Crystal & Symmetry & Case & Theory & Remark & Result \\
\hline
Ca$_{2}$In$_{3}$ & #43 & Pb on the In site (Pb$_{\mathrm{In}}$) (site 1 of 2), 1 in 18 & PBEsol & - & substitution energy 0.0 eV \\
Zn$_{2}$In$_{3}$ & #127 & - & PBEsol & - & volume 21 Å^3/atom \\
Rh$_{2}$Ga$_{2}$Ge & #164 & Pb on the Ga site (Pb$_{\mathrm{Ga}}$), 1 in 12 & r2SCAN+SOC & doubtful: it includes the strain energy of another functional's geometry & substitution energy 1.1 eV \\
Ti$_{2}$Nb$_{2}$In & #12 & - & HSE06 & - & calculated E$_{gap}$ 0.0 eV \\
Mg$_{3}$La$_{3}$PdAu$_{2}$ & #157 & Y on the La site (Y$_{\mathrm{La}}$), 1 in 9 & HISS & - & DOS near E$_{F}$ (about ±0.4 eV) 0.686 states/eV per atom \\
LaFe$_{2}$AlO$_{6}$ & #44 & (100) surface plane, 11.1 Å film & HSE06 & - & magnetization M 1.0 μB/atom \\
TiCu$_{3}$ & #194 & (10$\bar{1}$0) surface plane, 9.2 Å film & PBEsol & - & calculated E$_{gap}$ 0.0 eV \\
Au$_{5}$Ag$_{2}$ & #15 & - & r²SCAN & - & volume 17 Å^3/atom \\
orthorhombic beryllium silicon nitride & #33 & Bi on the Si site (Bi$_{\mathrm{Si}}$), 1 in 16 & r2SCAN+D3(BJ)-ATM & doubtful: the cell isn't fully relaxed & calculated largest gap near E$_{F}$ 2.421 eV; calculated HOMO-LUMO gap 0.747 eV \\
Ti5Te4 & I4/m & S substituting for Te, 1 in 12 & HSE06 & - & DOS near E$_{F}$ (about ±0.4 eV) 0.596 states/eV per atom \\
InSbSeTe2 & - & neutral Te vacancy (next to 3 In) in a sheet, 35-atom cell, from the pure elements & HSE06 & doubtful: the k-mesh, or the interpolation on it, may be too coarse & formation energy E$_{f}$ 1.1 eV \\
MnGe$_{2}$ & #140 & Zn on the Mn site (Zn$_{\mathrm{Mn}}$), 1 in 8 & PBEsol & - & substitution energy 0.8 eV \\
SrPb$_{2}$F$_{6}$ & #71 & (100) surface plane, 8.3 Å film & r2SCAN+rVV10 & - & specific surface energy 0.5 J/m^2 \\
Mg$_{3}$AgIn & #221 & - & TM & - & DOS near E$_{F}$ (about ±0.4 eV) 0.335 states/eV per atom \\
Sc$_{2}$W$_{2}$C$_{3}$ & #12 & - & PBEsol & - & volume 13 Å^3/atom \\
Ca2MoO5 & C2 & (100) surface, 8.6 Å film & HSEsol & - & ionisation energy 6.2 eV \\
Cu2GeSSe2 & Cm & - & HSE06 & - & DOS near E$_{F}$ (about ±0.4 eV) 0.081 states/eV per atom \\
Ni$_{4}$AgIn & #216 & Co on the Ni site (Co$_{\mathrm{Ni}}$), 1 in 16 & BEEF-vdW & - & DOS near E$_{F}$ (about ±0.4 eV) 1.010 states/eV per atom; spin polarisation of the electronic states near the Fermi level -10.26 %; net spin magnetisation per cell 2.381 Bohr magnetons; largest atomic spin magnetic moment 1.351 Bohr magnetons \\
MnIrCl$_{6}$ & #5 & two-dimensional structure, 1 layer & LDA & doubtful: it includes the strain energy of another functional's geometry & enthalpy of formation -0.8 eV/atom \\
YAlCO & #186 & - & HSE06 & - & calculated largest gap near E$_{F}$ 2.202 eV; calculated HOMO-LUMO gap 2.202 eV \\
Sc$_{2}$FeAu & #123 & neutral Au-on-Fe antisite (Au$_{\mathrm{Fe}}$), 32-atom cell & r²SCAN & - & average outward relaxation of the first-neighbor shell around the defect 0.097 Å; displacement d$_{max}$ of the most displaced host atom 0.097 Å \\
B$_{5}$As$_{3}$Sb$_{2}$ & #5 & - & PBEsol & doubtful & electron band mass 0.29 mₑ \\
Sr$_{2}$CaPbS$_{4}$ & #10 & neutral Pb-on-Ca antisite (Pb$_{\mathrm{Ca}}$), 32-atom cell, from the pure elements & HSE06 & - & formation energy E$_{f}$ 3.5 eV \\
GaAlAsSb & Pmm2 & neutral Ga vacancy (site 1 of 3), 24-atom cell & PBEsol & - & DOS near E$_{F}$ (about ±0.4 eV) 0.429 states/eV per atom \\
YScInAl & #99 & neutral vacancy on the Sc sublattice (V$_{\mathrm{Sc}}$), 32-atom cell & HSE03 & - & DOS near E$_{F}$ (about ±0.4 eV) 0.492 states/eV per atom \\
ordered Mg$_{0.25}$Cd$_{0.25}$Zn$_{0.5}$Te$_{0.625}$Se$_{0.375}$ & #6 & - & HSE06 & - & average distance from Te to its 4 nearest neighbors 2.717 Å; average distance from Se to its 4 nearest neighbors 2.592 Å \\
RhAsP & #1 & neutral Rh-on-P antisite (Rh$_{\mathrm{P}}$) (site 2 of 2), 36-atom cell & B3PW91 & - & calculated largest gap near E$_{F}$ 1.130 eV; calculated HOMO-LUMO gap 1.130 eV \\
Li$_{2}$AuSn$_{2}$ & #141 & (001) surface plane, 9.8 Å film & PBEsol & - & workfunction 3.9 eV \\
Co$_{2}$AlSi$_{2}$ & #164 & - & WC & - & DOS near E$_{F}$ (about ±0.4 eV) 0.336 states/eV per atom \\
Ta$_{4}$V$_{2}$Si$_{5}$ & #15 & - & BEEF-vdW & - & DOS near E$_{F}$ (about ±0.4 eV) 0.553 states/eV per atom \\
KTiPSe$_{5}$ & #12 & (110) surface plane, 13.5 Å film & r²SCAN & - & conduction band minimum below the vacuum level 4.7 eV \\
ordered GaP$_{0.375}$As$_{0.625}$ & #3 & neutral Ga-on-As antisite (Ga$_{\mathrm{As}}$) (site 2 of 3), 32-atom cell & HISS & - & calculated HOMO-LUMO gap 0.000 eV \\